First-principles data

With HSE06 on r²SCAN+rVV10 geometries, we obtain for a free-standing (001) film of 6 cation layers cut from polar orthorhombic (Pca21) Hf0.5Zr0.5O2 (polar axis c, Hf and Zr in alternate planes, with 3 H2O taken up on each face per 26 Å² cell, faces named by its polarization as cut) (remark: the same calculation in r2SCAN+rVV10 missed its lab check; the film left that phase as it relaxed, and what it became depends on the search; rough, as the bare film leaves this phase) an integral adsorption energy per H2O, starting from the uncovered film (negative for exothermic uptake) of -0.866 eV.
Calculations on a free-standing (001) slab of tetragonal (P42/nmc) HfO2 with 4 cation layers (reference cell for hkl: 3.6 × 3.6 × 5.2 Å, adsorbate loading per face: 2 H2O per 25 Å²) with HSE06 on r²SCAN+rVV10 geometries (remark: the same calculation in r2SCAN+rVV10 missed its lab check; the film left that phase as it relaxed, and what it became depends on the search) yield an integral adsorption energy per H2O, starting from the uncovered film (negative for exothermic uptake) of -1.192 eV.